C4H6AgN3O3S in P-1, triclinic by r2SCAN+rVV10 → mean electron effective mass 1.90 electron masses
CaCu2Al3 in Cmcm, orthorhombic by r2SCAN meta-GGA → permittivity at 633 nm (ε1) 2.9, permittivity at 633 nm (ε2) 31
BaRuIrO6 in P312, trigonal by r2SCAN meta-GGA → sizes of spin moments (with spin-orbit coupling, Ru) 1.20 μB, sizes of spin moments (with spin-orbit coupling, Ir) 0.51 μB
SbAs3 in R3m, rhombohedral by r2SCAN+rVV10 (remark: metallic, and in good metals electrons carry most of the heat) → bulk over shear modulus 1.54, longitudinal sound speed 3.71 km/s, transverse sound speed 2.19 km/s, mean sound speed 2.42 km/s, Debye temperature 251 K, minimum lattice thermal conductivity 0.54 W/(m K)
HfCu4Zn5 in P4/mmm, tetragonal by r2SCAN meta-GGA → volume 13.5 Å³ per atom
Au5In4 in C2/m, monoclinic by r2SCAN meta-GGA → states at the Fermi level 0.27 per eV per atom
CoAuF6 in P-1 by HSE06 hybrid DFT → sizes of the largest moments within atomic spheres (Co) 3.04 μB, sizes of the largest moments within atomic spheres (F) 0.21 μB
Ba3Cu4Ga2 in C2/m, monoclinic by r2SCAN meta-GGA → wavelength (dip in reflectance) 390 nm, reflectance (dip in reflectance) 34 %
SrAg2ZnF8 in P-1 by r2SCAN meta-GGA → volume 14.1 Å³ per atom
VMn2Zn in P4/mmm, tetragonal by r2SCAN meta-GGA → field gradient Vzz (V) -0.44 ×10²¹ V/m², field gradient's asymmetry (V) 0.00, quadrupole coupling size (V) 0.558 MHz, highest NQR line (V) 0.119 MHz, field gradient Vzz (Mn) 0.66 ×10²¹ V/m², field gradient's asymmetry (Mn) 0.32
BaHo4Si5O17 in P21/m by r2SCAN meta-GGA → nearest neighbours (Si–O) 1.61 Å, nearest neighbours (Ho–O) 2.19 Å, nearest neighbours (Ba–O) 2.68 Å
TcAlGe in I4mm, tetragonal by r2SCAN meta-GGA → energy above hull 0.0 meV/atom, cohesive energy 5.04 eV/atom, density 7.75 g/cm³
Ga2SiSe in I-42d, tetragonal by r2SCAN meta-GGA → mean electron effective mass 0.24 electron masses
GaZr3N2 in P6_3/mmc, hexagonal by r2SCAN meta-GGA → electrons per atom (filled shells, Ga 4s) 1.2, band centre from the Fermi level (filled shells, Ga 4s) -5.97 eV, electrons per atom (filled shells, Ga 4p) 2.2, band centre from the Fermi level (filled shells, Ga 4p) -2.23 eV, electrons per atom (filled shells, Zr 4d) 2.7, band centre from the Fermi level (filled shells, Zr 4d) -3.04 eV
Pd6PtAg2 in C2/m, monoclinic by r2SCAN meta-GGA → sizes of spin moments (with spin-orbit coupling, Pd) 0.13 μB, sizes of spin moments (with spin-orbit coupling, Pt) 0.22 μB, net spin moment (with spin-orbit coupling) 0.95 μB per formula unit
NbS4 in C2/c, monoclinic by r2SCAN+rVV10 shifted to the HSE06 gap → calculated onset above band gap 0.15 eV, onset of direct absorption at 10 per μm 1.85 eV, efficiency of an ideal solar cell 0.5 μm thick by direct absorption 25.7 %
Ca2Ag7Al12 in P-6 by r2SCAN meta-GGA → states at the Fermi level per eV per atom of its element (Ca 3d) 0.28, states at the Fermi level per eV per atom of its element (Ag 4d) 0.062, states at the Fermi level per eV per atom of its element (Al 3p) 0.31
ScRe2O6 in P2_1/c, monoclinic by r2SCAN meta-GGA → quadrupole coupling size (Re) 454 MHz, highest NQR line (Re) 131 MHz
Hf8C3N2 in C2/m, monoclinic by r2SCAN meta-GGA → mean Bader charge (Hf) 1.37 e, mean Bader charge (C) -2.32 e, mean Bader charge (N) -2.00 e
Ni6PdPt12 in R-3, rhombohedral by r2SCAN meta-GGA → plasma frequency 3.35 eV, rms Fermi velocity 2.32 ×10⁵ m/s, resistivity times mean free path 12.8 ×10⁻¹⁶ Ω m², lowest plasma frequency 3.26 eV, highest plasma frequency 3.54 eV, resistivity times mean free path along best axis 12.7 ×10⁻¹⁶ Ω m²
HfZrS6 in Pm, monoclinic by r2SCAN+rVV10 → gap slope with pressure -26.5 meV/GPa, calculated gap slope with log volume 1.02 eV, hydrostatic bulk modulus 38.7 GPa
RbBBr4 in Pmn2_1, orthorhombic by r2SCAN+rVV10 shifted to the HSE06 gap → refractive index at long wavelengths 1.72, electronic permittivity 2.97, refractive index at 589 nm 1.75, birefringence at long wavelengths 0.020, birefringence at 589 nm 0.021, Abbe number 40
K3UI2Cl6 in C2/m, monoclinic by r2SCAN+U → energy above hull 88 meV/atom, density 3.04 g/cm³
LaNiO3 in Pnma by HSE06 hybrid DFT → sizes of the largest moments within atomic spheres (Ni) 1.19 μB